DFT (r2SCAN) predicts that Al,F-codoped polar orthorhombic ZrO2 (Pca2₁) with Al on 3.12% of cation sites and F on 1.56% of anion sites (at zero stress, single quasirandom Zr31AlO63F supercell without domain walls, tensor axes: 1 long axis, 3 along P (P = 0 in fluorite)) (remark: not checked against measurements) has a piezoelectric constant d33 of -1.7 pm/V, a piezoelectric constant d31 of -5.0 pm/V, a piezoelectric constant d32 of -2.9 pm/V, a piezoelectric constant d15 of -5.0 pm/V, a piezoelectric constant d24 of 8.6 pm/V and a piezoelectric constant d33,f of a clamped film (along c) of -3.91 pm/V. HSE06 ΔSCF on r2SCAN geometries gives an In atom (neighbours O at 2.10, 2.11, 2.16, 2.24, 2.24 and 2.42 Å; nearest metal Zn at 3.26 Å) in amorphous In-Ga-Zn oxide (In:Ga:Zn = 2:1:1) (defect-free, quenched sample 6) (remark: not checked against measurements; a learned potential made the glass) a core-level In 3d binding-energy shift (relative to its element's mean in the defect-free film) of -0.38 eV.